Computed values

[DFT (r2SCAN)] tin on the gallium site with added hydrogen near the interface of a-HfO2 on a-InGaZnO4, distance from interface 1 into the amorphous InGaZnO4: 1.2 Å (remark: one site in one model; this method missed its lab check): O-H bond length (charge state +2) = 1.003 Å, harmonic O-H stretch wavenumber (charge state +2) = 2972 cm-1, anharmonic O-H stretch wavenumber (charge state +2) = 2524 cm-1, harmonic O-D stretch wavenumber (charge state +2) = 2164 cm-1, anharmonic O-D stretch wavenumber (charge state +2) = 1937 cm-1